Calculated properties

Within HSE06 hybrid DFT, interstitial Mo in Ta3N5 in Cmcm (each chemical potential set to the energy per atom of the pure element) (remark: a lower state may be missing; a hybrid suits this metal reservoir poorly; not checked against measurements) is found to have an E_form at the VBM (q = 0) of 1.59 eV. Within B2GP-PLYP-D3(BJ)//ωB97X-D3(BJ), the gas-phase dissociative ionization e⁻ + Mo(iPr)Cl5 → MoCl5⁺ + iPr + 2 e⁻ (remark: not checked against measurements) is found to have a thermodynamic threshold (T = 0 K) of 9.57 eV. aqueous-phase Si–C bond cleavage by H2O in Si(OH)3-CH2SiH3 (SiC or SiCO cluster model) (no further explicit waters, etchant at 1 mol/L, direct path with no adduct) was studied in ωB97M-V/SMD//B3LYP-D4 (remark: this method missed its lab check), where its ΔG of the reactant complex vs. separated reactants (25 °C) equals 8.7 kJ/mol, its Gibbs energy of the transition state relative to the separated reactants (Si-O forms, Si-C breaks and H transfer, 25 °C) equals 205.9 kJ/mol and its Gibbs energy ΔG of the post-reactive complex relative to the reactants at infinite separation (25 °C) equals -66.8 kJ/mol. Within ωB97M-V//r2SCAN+rVV10, AlMe3 adsorbed on dried amorphous SiO2, with strained, exposed Si and 1.4 free OH per nm² (coverage 0.69 per nm², reacted: split into AlC2H6 (on O) and CH3 (on Si), 1 Al-C bond opened) (remark: the same calculation in r2SCAN+rVV10 missed its lab check; one small patch, and a learned potential made the glass; counts from the monomer, though the vapour can be largely dimers; the surface is metastable, as it has a lower form; other products may be lower) is found to have an adsorption energy of the reacted state relative to the gas-phase molecule (negative if exothermic) of -3.87 eV. MoI4 adsorbed on the Si-terminated (10-11) surface of hexagonal MoSi2 was studied in r2SCAN+rVV10//rev-vdW-DF2 (remark: the same calculation in rev-vdW-DF2 missed its lab check on binding energies; the surface itself rearranges), where its ΔG of adsorption at 200 °C and a pressure of 10 Pa, harmonic adsorbate model equals -2.11 eV, its ΔG of adsorption at 300 °C and a pressure of 10 Pa, harmonic adsorbate model equals -1.81 eV and its ΔG of adsorption at 400 °C and a pressure of 10 Pa, harmonic adsorbate model equals -1.50 eV. the Σ7 (321)[-111] symmetric tilt grain boundary in diamond-cubic Ge was studied in r2SCAN meta-GGA (remark: not checked against measurements), where its γ_GB equals 0.624 J m-2 and its excess volume per unit area equals 0.08 Å. the gas-phase dissociative ionization e⁻ + BMe2(OMe) → BMe(OMe)⁺ + CH3 + 2 e⁻ was studied in r2SCAN-D4//ωB97X-D3(BJ) (remark: not checked against measurements), where its thermodynamic threshold (T = 0 K) equals 9.89 eV. Within HSE06 hybrid DFT, Si_Hf in a stack of (001)-oriented m-HfO2 between (001)-oriented TaN electrodes (interface 1, 2.5 Å from the electrode's outermost plane, site bonded to 1 N and 6 O, 7.5×10¹³ /cm²) (remark: one site in one model; includes a wider rearrangement of the stack; a hybrid's energy for a metal is a doubtful reference; not checked against measurements) is found to have a defect formation energy at the Fermi level of the electrode, relative to Si and hcp Hf of 3.51 eV. Within DD-RSH-CAM, interstitial Fe in diamond cubic Si in Fd-3m (remark: a lower state may be missing; a less sure level; not converged with the cell's size; less sure for a partly filled d or f shell; a charge may not be stable; this method missed its lab check) is found to have a (2+/+) defect level above the top of the valence band of 0.22 eV and a (2+/+) defect level below the bottom of the conduction band of 0.87 eV. the addition MoO2Cl2(g) + N2H4(g) → MoO(NH2NH)(OH)Cl2(g) was studied in r2SCAN-D4//ωB97X-D3(BJ) (remark: not checked against measurements), where its singlet TS enthalpy relative to isolated reactants (T = 298 K) equals 39.7 kJ/mol. Within a collision-limit estimate on r2SCAN-D4//PBE0-D3(BJ), the gas-phase reaction Mo(CO)5(thf) → Mo(CO)4(thf) + CO (thf: tetrahydrofuran) (remark: not checked against measurements) is found to have an upper limit of log10 k∞ (k∞ in s⁻¹) at 200 °C of 1.2, an upper limit of log10 k∞ (k∞ in s⁻¹) at 300 °C of 4.1 and an upper limit of log10 k∞ (k∞ in s⁻¹) at 400 °C of 6.2. One Xe atom in amorphous SiO2 (OH/Si = 1/6, modeled as Si36O75H6) (min.-energy site, 1 cell, d(center–nearest atom) = 3.24 Å in pristine glass, min. contact d(Xe···O) = 3.29 Å) was studied in rev-vdW-DF2 on r2SCAN+rVV10 geometries (remark: not checked against measurements; the glass is a bond-switching model), where its solution energy (relative to the free gas, negative if bound) equals -0.24 eV.